Calculated properties

| Formula | Case | Theory | Remark | Result |
|---|---|---|---|---|
| gas-phase ion-pair formation e⁻ + ZnH(SMe) → ZnH⁺ + SMe⁻ + e⁻ | - | ωB97M-V//ωB97X-D3(BJ) | not checked against measurements | 0 K thermochemical limit for the reaction 9.37 eV |
| a-Al<sub>2</sub>O<sub>3</sub> functionalized with OH at 7.2 groups/nm² | surface Al atom (bonded to 4 O, and to C of the adsorbate; 1.4 Å below the adsorbate-free surface's top heavy atom) beside reacted C2H2 (turned into C2H3O (with OH from the slab, on Al)), coverage 0.90 per nm² | r²SCAN on r²SCAN+rVV10 geometries | one small patch, and a learned potential made the glass; the surface is metastable, as it has a lower form; other products may be lower | Al Bader charge (ground state) 2.45 e; Bader charge on Al in the core-hole state, including the charge of the hole 2.77 e |